Simulation summary

Crystal; Symmetry; Theory; Remark; Magnetization M [Bohr magnetons per atom]
Hf16Sc7AgN16; No. 69; GGA-PBEsol; -; 0.0
ZnHgTe2; No. 115; r2SCAN+rVV10; -; 0.0
IrSc3O; No. 63; r²SCAN; -; 0.0
C2O2N2Br2; No. 14; r2SCAN+rVV10; -; 0.0
Al3AuTa2; No. 194; r²SCAN; -; 0.0
Al4CoEr2Ge2; No. 139; r²SCAN; 4f moments left out; 0.0
GaY2Se; No. 63; r²SCAN; -; 0.0
Bi4SiSe7; No. 164; r2SCAN+D4; -; 0.0
Ca7Ge3N2; No. 65; r²SCAN; -; 0.0
Magnéli phase V4O7; -; r2SCANh; -; 0.5
HfMn6GaGe5; P6mm; r²SCAN; -; 0.0
Cr2ZrO8; P-3m1; r²SCAN; -; 0.0
Be2Th; No. 191; r2SCAN+rVV10; -; 0.0
Sn7CuPb24Te32; No. 160; r2SCAN+rVV10; -; 0.0
Heusler SnCuRh2; -; r2SCAN+rVV10; -; 0.0
SrBPO5; P3121; r²SCAN; -; 0.0
Pt7Mn; No. 225; r2SCAN+rVV10; -; 0.0
Sc2Dy3Se7; No. 12; r²SCAN; 4f moments left out; 0.0
Sc3Si2; No. 127; r2SCAN+rVV10; the magnetic order is undecided; 0.1
Ni36Zn3CuO40; No. 2; HSE; the magnetic order is undecided; 0.1
Zn3Cs2S4; No. 72; r²SCAN; -; 0.0
Al2CTe; I-42d; r²SCAN; -; 0.0
Ru2ZnO6; No. 136; r²SCAN; -; 0.0
V3NbTa4; No. 47; r²SCAN; -; 0.0